Calculated properties

crystal & symmetry & case & method & remark & result \\
\hline
amorphous gallium zinc oxide with an atomic Ga:Zn ratio of 2:1 & - & Ga atom (bonded to 5 O; 3.55 Å from the defect) at an O vacancy holding one H (charge +1; as H on metal; the missing O was bonded to 2 Ga and 2 Zn; nearest metals Zn at 1.9 Å, Ga at 1.9 Å, Zn at 2.4 Å, Ga at 2.4 Å and Zn at 3.4 Å) & LAK on r2SCAN geometries & such values missed their lab check; a learned potential made the glass; the sign means little, as η is near 1 & quadrupole coupling C_Q of ⁷¹Ga -9.4 MHz \\
V_Ge near the SiO$_{2}$/Si$_{0.5}$Ge$_{0.5}$(001) interface with Si$_{0.5}$Ge$_{0.5}$ coherently strained to Si & - & depth in Si$_{0.5}$Ge$_{0.5}$ = 4.9 Å relative to interface 2, first-shell neighbours 2×Ge, 2×Si & r²SCAN & one site in one model; a nearby site is lower; a lower state of another sort isn't counted; the defect moves or rebonds away from this site; not converged with the cell's size; the same calculation in HSE06 missed its lab check & effective correlation energy U (charge -1) 0.42 eV; effective correlation energy U (charge -2) 0.57 eV \\
a-InGaZnO$_{4}$ with 6.9 surface OH sites per nm² & - & band of the symmetric C-H stretch of CH2 bonded to C and Zn (one mode per cell) at the reacting site before the step O-H* + O-ZnEt* → (O)2Zn* + C2H6 (earlier: ZnEt2 binds at O-H and loses Et as C2H6), cell area 1.2 nm² & GGA-PBEsol & one small patch, and a learned potential made the glass & mean length of the stretching bonds 1.105 Å \\
4H-SiC & P6$_{3}$mc, No. 186 & Si-Cl pair (Si$_\text{C}$–Cl$_\text{C}$), 4H polytype, charge +2, spin 1/2, on the hexagonal site of C and the quasi-cubic site of C, about Cs symmetry, nucleus: Si with 4 C at 1.88 to 1.92 Å and 1 Si at 2.62 Å, 2.62 Å from the atom with the most spin & HSE & the isotropic part lacks core polarization & principal ²⁹Si hyperfine value (smallest in size) 1.18 MHz; principal ²⁹Si hyperfine value (middle in size) 1.31 MHz; principal ²⁹Si hyperfine value (largest in size) -3.14 MHz \\